Q: What does r²SCAN with HSE06's shift give for Al2O3-SiO2-BaO glass (molar ratio 57.5:34.6:7.9) (remark: a learned potential made the glass)?
A: The calculated optical band gap E_g from the Tauc plot is 6.005 eV and the n at 633 nm is 1.622.